{"compound": "OsCdBr6", "space_group": "#12", "method": "r²SCAN+rVV10", "average electron effective mass [m_e]": 5.60}
{"compound": "ULi4K2O6", "space_group": "#164", "method": "r²SCAN", "average electron effective mass [m_e]": 14.00}
{"compound": "ThTl4Se4", "space_group": "#12", "method": "r²SCAN+rVV10", "average electron effective mass [m_e]": 0.82}
{"compound": "NbTaO5", "space_group": "#9", "method": "r²SCAN", "average electron effective mass [m_e]": 1.10}
{"compound": "InK4I5", "space_group": "#139", "method": "r²SCAN+rVV10", "average electron effective mass [m_e]": 0.36}
{"compound": "Y13Gd3O24", "space_group": "#5", "method": "r²SCAN", "average electron effective mass [m_e]": 0.63}
{"compound": "SnGeSe2", "space_group": "#31", "method": "r²SCAN+rVV10", "average electron effective mass [m_e]": 0.34}
{"compound": "C15H17N3O2S", "space_group": "#2", "method": "r²SCAN+rVV10", "average electron effective mass [m_e]": 1.90}
{"compound": "C2N3S3", "space_group": "#14", "method": "r²SCAN+rVV10", "average electron effective mass [m_e]": 5.20}
{"compound": "Ho2NdRb3Te6", "space_group": "#12", "method": "r²SCAN+rVV10", "average electron effective mass [m_e]": 0.49}
{"compound": "Mg3PoO6", "space_group": "#148", "method": "r²SCAN", "average electron effective mass [m_e]": 0.51}
{"compound": "(NH4)2PO3F·H2O", "space_group": "P21/c", "method": "r²SCAN+rVV10", "average electron effective mass [m_e]": 0.55}
{"compound": "CrAgSe2", "space_group": "#194", "method": "r²SCAN", "average electron effective mass [m_e]": 0.70}
{"compound": "C12H18ClNO2", "space_group": "P21", "method": "r²SCAN+rVV10", "average electron effective mass [m_e]": 2.30}
{"compound": "GeTe2F12", "space_group": "#58", "method": "r²SCAN", "average electron effective mass [m_e]": 1.10}
{"compound": "BaCaTe2", "space_group": "R3m", "method": "r²SCAN+rVV10", "average electron effective mass [m_e]": 0.55}
{"compound": "MgGdCsS3", "space_group": "#63", "method": "r²SCAN+rVV10", "average electron effective mass [m_e]": 9.40}
{"compound": "Sr2Ge3O8", "space_group": "C2/m", "method": "r²SCAN", "average electron effective mass [m_e]": 0.38}
{"compound": "NpY2K3S6", "space_group": "#12", "method": "r²SCAN+rVV10", "average electron effective mass [m_e]": 0.61}
{"compound": "RbTl(HF2)2", "space_group": "I422", "method": "r²SCAN", "average electron effective mass [m_e]": 1.30}
{"compound": "CsRb3K4Br8", "space_group": "R-3m", "method": "r²SCAN+rVV10", "average electron effective mass [m_e]": 0.39}
{"compound": "TcPb3O6", "space_group": "#36", "method": "r²SCAN+rVV10", "average electron effective mass [m_e]": 2.60}
{"compound": "CaCs2GeBr6", "space_group": "#225", "method": "r²SCAN+rVV10", "average electron effective mass [m_e]": 0.49}
{"compound": "C6H16N2S4W", "space_group": "P-1", "method": "r²SCAN+rVV10", "average electron effective mass [m_e]": 2.30}